First-principles data

Ga2Al2N3P (R3m) by r²SCAN -> theoretical bandgap energy 0.00 eV
CrAu5 (Cmmm) by r²SCAN -> theoretical bandgap energy 0.00 eV